Calculated properties

formula; symmetry; method; remark; energy of mixing ΔE_mix (reference states: Ga₆AsSb₅ and In₆AsSb₅, both in space group Cm) [meV/atom]
In₃Ga₃AsSb₅; Cm, No. 8; LAK; doubtful: it includes the strain energy of another functional's geometry; 14.08
In5GaAsSb5; Cm; LAK; doubtful: it includes the strain energy of another functional's geometry; 23.09